DFT results

PBEsol run on Mn1 Pd1 Y1 (space group Pmma) (remark: not the ground state; doubtful; without LO-TO splitting) finished: top zone-centre optical mode = 395 1/cm
PBEsol run on Nb1 O2 (space group C2/m) finished: DOS within ~0.4 eV of E_F = 0.311 states/eV per atom, G_VRH = 46.47 GPa, polycrystalline Young's modulus (Hill) = 128.2 GPa, energy relative to the I41/a phase = 35.10 meV per atom, Poisson's ratio (Voigt–Reuss–Hill average) = 0.380, polycrystalline longitudinal sound velocity = 6.798 km/s [experiment: Nb1 O2 (tetragonal, I41/a): shear modulus 97.19 GPa (296 K, Hill average from single-crystal constants, ultrasonic pulse), Poisson's ratio 0.318 (298 K, Hill average from single-crystal constants, ultrasonic pulse), longitudinal speed of sound 7.877 km/s (298 K, Hill average from single-crystal constants, ultrasonic pulse)]
PBEsol run on Ca1 Ge1 In2 (space group Fm-3m) finished: DOS within ~0.2 eV of E_F = 0.338 states/eV per atom, avg. Fermi velocity v_F = 9.716 10⁵ m/s
HSE06+D3(BJ) run on C4Br4S3 (space group P-1), on the lattice of C4Cl4S3 finished: calculated E_g (direct) = 2.514 eV
DD-r²SCANH run on C1 Se2 (space group P42/mnm), started as P41212 finished: calculated bandgap energy = 4.5 eV
r2SCAN run on Au6 Nb1 P1 S8 (space group P-4m2) finished: V/N = 28 Å^3/atom
r²SCAN+D3(BJ) run on N1 Te1 U1 (space group P4/nmm) finished: DOS within ~0.2 eV of E_F = 0.666 states/eV per atom, near-E_F spin polarization = 89.84 %, maximum site-projected spin moment = 1.101 Bohr magnetons
LDA run on Fe2 Se3 (space group R-3) finished: total magnetic moment per atom = 0.2 μB per atom
PBEsol run on Ba1 Ge1 In4 Si2 (space group P4/mmm) (remark: without LO-TO splitting) finished: top zone-centre optical mode = 359 1/cm
r2SCAN run on Cs1 F6 U1 (space group R-3) finished: maximum site-projected spin moment = 0.873 Bohr magnetons
PBEsol run on Bi1 Ga1 In4 P4 (space group R3m), -3% biaxial strain in the (0001) plane finished: V/N = 25 Å^3/atom
PBEsol run on Au1 Co3 Sn6 (space group R-3m) finished: V/N = 19 Å^3/atom
LDA run on Co1 Ni3 Se4 (space group P-43m) finished: total magnetic moment per atom = 0.1 μB per atom
r2SCAN run on Ru2PdSi2 (space group P4/mbm) finished: crystallographic density D_x = 9.092 g/cm^3, mean nearest-neighbor separation = 2.474 angstrom, a-axis lattice constant = 6.847 angstrom, lattice constant c = 2.841 angstrom, Ru-site bond length averaged over the 13 nearest neighbours = 2.710 angstrom
PBEsol run on In1 S1 Sb1 Te2 (space group Cm) finished: V/N = 28 Å^3/atom
MS1 run on Hg3 Pb1 Te4 (space group Amm2) finished: formation energy from the elements = -0.2 eV per atom
rMS-RPBEl run on Cr1 Ir4 (space group I4/m), on the lattice of CrCo4 finished: calculated bandgap energy = 0.0 eV
SevenNet-l3i5 (machine-learned potential) run on Fe6 Ga1 Sn1 (space group P-6m2) finished: V/N = 13 Å^3/atom
HSE06+D3 run on C5H13Cl3N2Zn (space group P21), at 4 GPa finished: calculated E_g (direct) = 7.027 eV
WC run on B6 N1 P5 (space group Pmm2), +3% biaxial strain in the (001) plane finished: electron effective mass = 0.44 m_0
r2SCAN run on Co3 Fe1 Si2 (space group C2/m), C2/m order with 41% unlike pairs (remark: doubtful) finished: energy per atom referenced to the C2/m-ordered phase with 47% unlike pairs = 157.1 meV per atom
r2SCAN run on kesterite Cu2ZnGeS4 (space group I-4) finished: V/N = 19 Å^3/atom
PBEsol run on Li2CuSbS4 (space group Pc) finished: electron effective mass = 0.33 m_0
PBEsol run on Co6InSb (space group P4/mmm) finished: lowest optical-branch frequency at the BZ center (negative for an imaginary mode) = 95.78 1/cm